| formula | symmetry | case | functional | remark | result |
|---|---|---|---|---|---|
| quartz (O2Si) | No. 152 | biaxial ε_∥ = -1%, (0001) plane | GGA-PBE | - | energy relative to the unstrained structure 1.004 meV/atom; avg. in-plane stress (+ = tension) -0.793 GPa |
| Pb4C3Ge | P-4m2 | -1.5% biaxial strain in the (001) plane | revPBE+D3(BJ) | - | V/N 21.7 Å^3/atom |
| AlTa | No. 123 | - | GGA-PBEsol | - | crystallographic density D_x 10.51 g/cm3; nearest-neighbor distance averaged over all atoms 2.807 Å; unit-cell parameter a 2.807 Å; unit-cell parameter c 4.169 Å; shortest distance between aluminum and a neighbouring atom 2.807 Å |
| Nb2S7SeW2 | No. 156 | - | PBE+D3(BJ) | - | V/N 18.3 Å^3/atom |
| CdHgTe2 | No. 123 | +0.75% axial strain in the [001] direction | GGA-PBE | - | mean density of states in a window of roughly ±0.2 eV centred on E_F 0.460 states/eV per atom |
| Ir2La | No. 227 | - | PET-OMat-S (machine-learned potential) | - | formation energy -0.73 eV atom⁻¹ |
| Ba3Si2 | P43212 | - | LDA | doubtful | electron effective mass m* 0.90 m_0 |
| Cd2MnV2O8 | Cmce | - | r²SCAN | - | net magnetic moment μ 0.38 Bohr magnetons per atom |